1. zinc-blende InAs (space group F-43m), W on In's site, charge +1, 2 unpaired electrons: r²SCAN (remark: the host's gap nearly or wholly closes in this functional) on-site force constant of W (in any direction) 15.7 eV/Å²